θ-alumina, vacancy on the Al sublattice, charge 0, spin 3/2, on the Al site with 4 O at a mean 1.77 Å, about C2 symmetry, nucleus: Al with 6 O at 1.86 to 2.03 Å, 4.35 Å from the atom with the most spin, mean of 2 alike / DFT-HSE06 (remark: the ground state is unsure; the isotropic part lacks core polarization) / smallest-magnitude principal value of the ²⁷Al hyperfine tensor -3.04 MHz / intermediate-magnitude principal value of the ²⁷Al hyperfine tensor -3.77 MHz / largest-magnitude principal value of the ²⁷Al hyperfine tensor -4.04 MHz